ZrIn₂, (001) film, ~14 Å thick, outermost In replaced by Sn; LDA; density of states N(E) averaged over approximately EF ± 0.2 eV 0.502 states/eV per atom
Ca₃FeO₄ (Pm3̄m); r2SCAN (remark: doubtful: the run may have ended in a false, metastable or unconverged electronic or spin state); E_f -2.61 eV/atom
LaBiO₂Se (P2₁/m); r2SCAN; cell volume per atom 21.2 Å³/atom
AuGaTe₂ (I4̄2d); HSE06; theoretical band gap 0.20 eV
Co₈Si (I4/mmm); SevenNet-0 (machine-learned potential); stiffness matrix element C44 104.7 GPa; Poisson's ratio from the Hill-averaged bulk and shear moduli 0.358; polycrystalline longitudinal sound velocity 5.938 km/s; polycrystalline shear wave velocity 2.792 km/s; Debye temperature (elastic) 422.7 K
IrCo₄Ag₃ (P3m1); PBEsol; frequency of the lowest Γ-point optical mode (negative values denote imaginary frequencies) 32.81 cm-1
Fe₄PdNi₅ (Pmmm), (110)-oriented surface, 6.1 Å thick film; PBEsol; density of states N(E) averaged over approximately EF ± 0.2 eV 0.938 states/eV per atom; near-EF spin polarization -71.18 %; max. atomic spin moment ms 2.898 μ_B
ordered Ga₀.₈Al₀.₂As₀.₂Sb₀.₈ (R3m), substitutional Pb impurity at the Al site (Pb_Al), 1 in every 4 substituted; LDA; density of states N(E) averaged over approximately EF ± 0.4 eV 0.108 states/eV per atom
AgCdHgBSe4 (I-4); r2SCAN; average electron effective mass 0.06 m0
β-PbO2 (P42/mnm), Rh substituting for Pb, 1 in 8; HSE06 (remark: doubtful: the moment doesn't fit the electron count, so bands are partly filled on this k-mesh); theoretical widest gap in the density of states around EF 0.312 eV; theoretical highest occupied to lowest unoccupied eigenvalue gap 0.000 eV; net magnetic moment of the simulation cell (spin only) 1.25 μ_B; max. atomic spin moment ms 0.828 μ_B; vs experiment: undoped PbO2 (β, P42/mnm): optical gap = 1.7 eV
Mn2Co3PtNi2 (Cmmm); vdW-DF-cx (remark: doubtful: it includes the strain energy of another functional's geometry); E_f 0.01 eV/atom
Ba₂TeS₄ (P2₁/m), substitutional Se impurity at the S site (Se_S) (site 1 of 3), 1 in every 16 substituted; PBE0; theoretical widest gap in the density of states around EF 2.828 eV; theoretical highest occupied to lowest unoccupied eigenvalue gap 2.828 eV
barium zirconium oxide (I4/mcm), substitutional Bi impurity at the Zr site (Bi_Zr), 1 in every 8 substituted; r2SCAN (remark: doubtful: the moment doesn't fit the electron count, so bands are partly filled on this k-mesh); net magnetic moment of the simulation cell (spin only) 0.778 μ_B; max. atomic spin moment ms 0.139 μ_B
Sc4CSe3 (Cmmm), neutral Sc vacancy (13-fold site), 32-atom cell; HSE06; density of states N(E) averaged over approximately EF ± 0.4 eV 0.245 states/eV per atom
RbBa2TaO5 (Immm), (100) surface, 8.1 Å film; HSE12; theoretical band gap 3.80 eV
Cd2SeTe (I-42d); Stillinger-Weber (force field); cell volume per atom 30.7 Å³/atom